SnCoFe2 [No. 216], neutral cobalt antisite on the tin site (Co_Sn), 32-atom supercell, elemental reference states | PET-OMat-S (machine-learned potential) | defect formation energy 0.39 eV
InTl2RbBr4 [No. 10], neutral indium vacancy (V_In), 32-atom supercell, elemental reference states | mBEEF (remark: doubtful: it includes the strain energy of another functional's geometry) | defect formation energy 0.89 eV
Pb2RbBr5 [No. 140], neutral fluorine in an interstitial position (F_i), 32-atom supercell, elemental reference states | r2SCAN+rVV10 (remark: doubtful: this method may have relaxed the cell to another structure than the given one) | defect formation energy -0.74 eV
Al6Ni5Pt [No. 47], neutral nickel vacancy (V_Ni) (site 1 of 3), 24-atom supercell, elemental reference states | GGA-PBEsol | defect formation energy 1.13 eV
InPt9Ti2 [No. 123], neutral indium antisite on the platinum site (In_Pt) (site 2 of 4), 24-atom supercell, elemental reference states | r²SCAN | defect formation energy 0.86 eV
Al2ZnTa [No. 123], neutral tantalum antisite on the aluminum site (Ta_Al), 32-atom supercell, elemental reference states | GGA-PBEsol | defect formation energy 0.35 eV
ZnNi2Sc [No. 123], neutral zinc antisite on the nickel site (Zn_Ni), 32-atom supercell, elemental reference states | HSE (remark: doubtful: it includes the strain energy of another functional's geometry) | defect formation energy 0.76 eV
MoW2Ta2Si10 [No. 42], neutral tungsten vacancy (V_W) (site 1 of 2), 45-atom supercell, elemental reference states | HSE (remark: doubtful: it includes the strain energy of another functional's geometry) | defect formation energy 4.47 eV
Ta2Se3Te [No. 187], neutral selenium vacancy (V_Se) (site 2 of 3), 36-atom supercell, elemental reference states | MACE-MPA-0 (machine-learned potential) (remark: doubtful: it includes the strain energy of another functional's geometry) | defect formation energy 2.29 eV
GaCu2BaS4 [No. 121], neutral gallium antisite on the sulfur site (Ga_S), 32-atom supercell, elemental reference states | r2SCAN+SOC (remark: doubtful: it includes the strain energy of another functional's geometry) | defect formation energy 1.90 eV
AuNiCa2N [No. 123], neutral calcium vacancy (V_Ca), 30-atom supercell, elemental reference states | r²SCAN | defect formation energy 2.92 eV
AlTa8 [No. 139], neutral tantalum vacancy (V_Ta) (next to 1 Al and 13 Ta), 27-atom host supercell, Al-rich regime | GGA-PBEsol | defect formation energy 3.06 eV